First-principles data

* cubic perovskite BaNbO₃: LDA (remark: doubtful: it includes the strain energy of another functional's geometry) energy of formation -3.23 eV per atom
* rhombohedral Hg₂Be₃S₅ in R3m, No. 160: HSEsol calculated smallest direct gap 1.893 eV, hole mass (harmonic mean over directions) 0.646 m_e
* trigonal HfNb₂TaN₄ in P3m1, No. 156: PET-OMat-S (machine-learned potential) shear modulus (Hill average) 162.5 GPa, Young's modulus (Hill average) 415.9 GPa, elastic constant C11 539.7 GPa, elastic constant C12 207.6 GPa, elastic constant C13 193.9 GPa, elastic constant C33 566.3 GPa
* orthorhombic HfVWSi₆ in Fmm2, No. 42: PET-MAD-S 1.6 (machine-learned potential) volume 13.9 Å³ per atom
* LaRu2RhB2 in Cmmm: MVS density of states within about 0.2 eV of the Fermi level 0.468 states/eV per atom
* tetragonal PtPdAgGa in P4mm, No. 99, fixed PtPdAgAl cell: r2SCAN resistivity times mean free path, ρλ (in the basal plane) 12.96 10⁻¹⁶ Ω m², resistivity times mean free path, ρλ (along c) 9.547 10⁻¹⁶ Ω m²
* orthorhombic ordered MoAs₀.₅P₀.₅ in Pmn2₁, No. 31: WC density of states within about 0.2 eV of the Fermi level 0.544 states/eV per atom
* tetragonal Ti₃TaCN₃ in P4/mmm, No. 123: PBEsol lowest optical phonon at the zone centre (negative if imaginary) 193.7 cm⁻¹
* rhombohedral CdB₂GeO₆ in R-3, No. 148: evGW0@r2SCAN calculated band gap 6.23 eV
* orthorhombic ordered Mg₀.₇₅Zn₀.₂₅O in Cmmm, No. 65, (001)-plane biaxial strain: -1%: GW (G0W0@HSE06) calculated smallest direct gap 6.725 eV
* SbGaSSe2 in R3m: r2SCAN+D3(BJ) mean electron mass 0.22 electron masses
* monoclinic SrZrSi₂O₇ in C2, No. 5: PBEsol (remark: without LO-TO splitting) top optical phonon 954 cm⁻¹
* La2AlSi in Amm2: BEEF-vdW volume 27.4 Å³ per atom
* BaSrAg2P2 in P-3m1: HSE06 (remark: doubtful) mean electron mass 0.98 electron masses
* Nb3Pt4 in I4/mmm: HISS lowest optical phonon at the zone centre (negative if imaginary) 70.31 cm⁻¹
* orthorhombic ScV₃O₄Br₄ in Fmm2, No. 42: HISS largest spin moment on one atom 1.673 μB